Calculated properties

We ran MS1 on AgGaSe2 [Ama2] (remark: doubtful: it includes the strain energy of another functional's geometry) and found that its ΔE vs. I-42d order is 71.92 meV/atom.

When MgGeP2 [Amm2] is calculated with PET-OMat-S (machine-learned potential), the ΔE vs. I-42d order is 107.4 meV/atom.

When CuAlTe2 [Ama2] is calculated with DFT-PBEsol, the ΔE vs. I-42d order is 34.32 meV/atom.

We ran DFT-HSE06 on CdSiAs2 [Pmn21] (remark: doubtful: it includes the strain energy of another functional's geometry) and found that its ΔE vs. I-42d order is 100.4 meV/atom.

When LiGaS2 [No. 31] is calculated with DFT-HSE06 (remark: doubtful: it includes the strain energy of another functional's geometry), the ΔE vs. I-42d order is 102.2 meV/atom.

We ran GFN1-xTB (tight binding) on ordered AlP0.5As0.5 [No. 115] and found that its ΔE vs. I-42d order is 2.662 meV/atom.

We ran PET-OMat-S (machine-learned potential) on In2GeS [No. 31] and found that its ΔE vs. I-42d order is 33.68 meV/atom.

We ran DFT-r2SCAN on Ga2SiSe [No. 25] and found that its ΔE vs. I-42d order is 14.19 meV/atom.

When CdGeP2 [No. 38] is calculated with PET-OMAD-S (machine-learned potential), the ΔE vs. I-42d order is 111.6 meV/atom.

We ran SevenNet-l3i5 (machine-learned potential) on CdSnAs2 [No. 25] and found that its ΔE vs. I-42d order is 7.014 meV/atom.

When Hf2RuPdP2 [No. 40] is calculated with DFT-HSE06, the ΔE vs. I-42d order is 5.178 meV/atom.

We ran BEEF-vdW on CuGeP2 [No. 40] (remark: doubtful: it includes the strain energy of another functional's geometry) and found that its ΔE vs. I-42d order is -0.661 meV/atom.

When Ta2Co2AlAs [No. 31] is calculated with DFT-r2SCAN, the ΔE vs. I-42d order is 12.31 meV/atom.

When CuAlS2 [No. 8] is calculated with DFT (LDA) (remark: doubtful: it includes the strain energy of another functional's geometry), the ΔE vs. I-42d order is 110.7 meV/atom.

We ran DFT-r2SCAN on CdSnP2 [No. 115] and found that its ΔE vs. I-42d order is 24.74 meV/atom.

We ran DFT-PBEsol on ordered AlP0.5Sb0.5 [No. 1] and found that its ΔE vs. I-42d order is 26.57 meV/atom.

We ran WC on CuInS2 [No. 43] (I-4 ordering) (remark: doubtful: it includes the strain energy of another functional's geometry) and found that its ΔE vs. I-42d order is -0.002 meV/atom.

We ran SevenNet-l3i5 (machine-learned potential) on ordered MgS0.5Te0.5 [No. 8] and found that its ΔE vs. I-42d order is 29.86 meV/atom.

When ZnSnAs2 [No. 38] is calculated with DFT (LDA) (remark: doubtful: it includes the strain energy of another functional's geometry), the ΔE vs. I-42d order is 43.27 meV/atom.

We ran AM05 on AgAlSe2 [Cm] (remark: doubtful: it includes the strain energy of another functional's geometry) and found that its ΔE vs. I-42d order is 169.8 meV/atom.

When AgAlTe2 [No. 31] is calculated with DFT-r2SCAN, the ΔE vs. I-42d order is 82.45 meV/atom.

We ran DFT-r2SCAN on In2SnS [No. 25] and found that its ΔE vs. I-42d order is 49.68 meV/atom.

We ran LC-ωPBE on Hf2Pt2GaBi [No. 8] (remark: doubtful: it includes the strain energy of another functional's geometry) and found that its ΔE vs. I-42d order is -197.0 meV/atom.

When LiAlO2 [No. 39] is calculated with MS1 (remark: doubtful: it includes the strain energy of another functional's geometry), the ΔE vs. I-42d order is 92.33 meV/atom.

We ran DFT-HSE06 on In2SnSe [No. 31] (remark: doubtful: it includes the strain energy of another functional's geometry) and found that its ΔE vs. I-42d order is 30.30 meV/atom.

We ran DFT-r2SCAN on HgSnAs2 [No. 8] (remark: doubtful: it includes the strain energy of another functional's geometry) and found that its ΔE vs. I-42d order is 51.63 meV/atom.

When NiGaSe2 [No. 38] is calculated with SOGGA (remark: doubtful: it includes the strain energy of another functional's geometry), the ΔE vs. I-42d order is 11.10 meV/atom.

When AgInTe2 [Pmn21] is calculated with DFT-HSE06 (remark: doubtful: it includes the strain energy of another functional's geometry), the ΔE vs. I-42d order is 60.74 meV/atom.

When BeSiSb2 [No. 25] is calculated with TM, the ΔE vs. I-42d order is 5.798 meV/atom.

We ran DFT-PBEsol on CuAlSe2 [R3m] and found that its ΔE vs. I-42d order is 83.84 meV/atom.

When AgZnTe2 [No. 39] is calculated with BEEF-vdW (remark: doubtful: it includes the strain energy of another functional's geometry), the ΔE vs. I-42d order is -0.316 meV/atom.

We ran r²SCANh on AgAlS2 [No. 39] (remark: doubtful: it includes the strain energy of another functional's geometry) and found that its ΔE vs. I-42d order is 74.13 meV/atom.